Calculated properties

At the rev-vdW-DF2 level, Hf(MeCp)(NH2) adsorbed on Hf/N-terminated HfN(100) (remark: the program warned about an electronic state) shows a length of the Hf–N bond in the adsorbed state of 2.18 Å.